{"compound": "monoclinic Ni2V4O9", "space_group": "Cc", "system": "gap: HSE06, wavelength: 589, thickness: 50", "method": "an independent-particle absorption spectrum (r2SCAN+U, shifted to HSE06's gap)", "calculated energy of the absorption threshold above the fundamental gap [eV]": 0.01, "refractive index at 589 nm": 2.87, "birefringence value (Δn) at λ = 589 nm": 0.322}
{"compound": "monoclinic Y2O2(O2)", "space_group": "C2/m", "method": "r2SCAN", "κL along a at 300 K (BTE, r2SCAN) [W/(m·K)]": 18.07, "b-axis κl at T = 300 K obtained by solving the BTE with the r²SCAN functional [W/(m·K)]": 18.32, "κph ∥ c (300 K, BTE, r2SCAN) [W/(m·K)]": 15.86, "phonon mean free path at 50% cumulative lattice thermal conductivity at 300 K (BTE, r2SCAN) [nm]": 42.6, "isotope-pure κph at T = 300 K, averaged over directions (BTE, r2SCAN) [W/(m·K)]": 17.51, "relative weight of four-phonon processes in the scattering of heat-conducting phonons at 300 K (r2SCAN Boltzmann transport) [%]": 3.4}
{"compound": "monoclinic In3GaTi2O10", "space_group": "P21", "method": "r2SCAN+U with the gap of HSE06, with independent particles", "film extinction coefficient at 248 nm": 0.66, "index of refraction of the film at 248 nm": 3.02}
{"compound": "monoclinic Sr2Zn2As3", "space_group": "C2/m", "method": "r2SCAN", "calculated minimum direct band gap [eV]": 0.40}